Cs2O (space group Pnnm), (001) surface, 6.3 Å film | PET-MAD-S 1.6 (machine-learned potential) | surface energy σ: 0.33 J/m^2
α-Ta2C (space group P-3m1), (10-10) surface, 8.1 Å film | PET-MAD-S 1.6 (machine-learned potential) | surface energy σ: 3.81 J/m^2
wurtzite mercuric telluride, (10-10) face, 4.0 Å slab | CHGNet 0.3.0 (machine-learned potential) | surface energy σ: 0.02 J/m^2
CsCl-type ZrRu, (110) face, 13.7 Å slab | MACE-MPA-0 (machine-learned potential) | surface energy σ: 1.86 J/m^2
Fe (elemental iron) (space group Fm-3m, No. 225), (001) face, 15.3 Å slab | MEAM (force field) | surface energy σ: 2.35 J/m^2; vs measured: Fe (phase not stated): mean surface energy 1.95 J/m² (solid-vapor surface)
R-niobia, (100) face, 6.5 Å slab | revPBE | surface energy σ: 0.58 J/m^2
SrCu2O3 (space group Pmmn, No. 59), (100) face, 3.9 Å slab | AM05 (remark: doubtful: it includes the strain energy of another functional's geometry) | surface energy σ: 1.05 J/m^2
AuNiSn (space group I4/mmm), (001) surface, 18.8 Å film | PET-OMat-S (machine-learned potential) | surface energy σ: 0.56 J/m^2
SrAuSi3 (space group I4mm, No. 107), (100) face, 4.4 Å slab | DFT-LDA (remark: doubtful: it includes the strain energy of another functional's geometry) | surface energy σ: 1.08 J/m^2
InGa2As3 (space group Imm2), (100) surface, 4.1 Å film | r²SCAN+D3(BJ)-ATM | surface energy σ: 0.62 J/m^2
IrCuAl2 (space group P6_3mc, No. 186), (10-10) face, 10.8 Å slab | DFT (PBEsol) | surface energy σ: 2.17 J/m^2
ordered Hf0.25Zr0.75O2 (space group Immm, No. 71), (001) face, 3.5 Å slab | r2SCAN meta-GGA | surface energy σ: 2.10 J/m^2
TiNbSi4 (space group F222, No. 22), (110) face, 4.1 Å slab | r²SCAN+SOC (remark: doubtful: it includes the strain energy of another functional's geometry) | surface energy σ: 2.00 J/m^2
Hf2S (dihafnium sulfide) (space group P6_3/mmc, No. 194), (10-10) face, 5.8 Å slab | MACE-MPA-0 (machine-learned potential) | surface energy σ: 1.76 J/m^2
HfTiO4 (space group Pc), (010) surface, 5.0 Å film | CHGNet 0.3.0 (machine-learned potential) | surface energy σ: 0.62 J/m^2
ordered Ga0.5Al0.5As0.5P0.5 (space group Cm, No. 8), (010) face, 11.8 Å slab | r2SCAN meta-GGA | surface energy σ: 0.87 J/m^2